First-principles data

A (11-20) slab of 15R-carborundum (terminated by SiC over SiC, from the bulk band edges) was studied in HSE, where its electron affinity equals 3.61 eV. Experiment gives SiC (6H, P63mc) an electron affinity of 3.8 eV.